{"formula": "SnAl3", "sg": "P6_3/mmc", "case": "in the Ti3Sn lattice", "xc": "DFT-PBE", "density of states within about 0.2 eV of the Fermi energy [states/eV per atom]": 0.441}
{"formula": "PbSi4CGe4", "sg": "R3m", "xc": "DFT-PBEsol", "density of states within about 0.2 eV of the Fermi energy [states/eV per atom]": 0.234}
{"formula": "WS3", "sg": "Pm-3m", "xc": "PBE+D3(BJ)", "density of states within about 0.2 eV of the Fermi energy [states/eV per atom]": 0.631, "⟨v_F⟩ [10⁵ m/s]": 5.262, "ΔE (vs. P4/ncc phase) [meV/atom]": 333.2}
{"formula": "SnSeTe", "sg": "P6_3mc", "xc": "TPSS", "density of states within about 0.2 eV of the Fermi energy [states/eV per atom]": 0.588}